Simulation summary

## Pd-Ag compound PdAg8 (space group I4/mmm), (1 0 0) face, t_film = 8.6 Å
r2SCAN+SOC results
remark: doubtful: it includes the strain energy of another functional's geometry
surface energy σ: 1.13 J m-2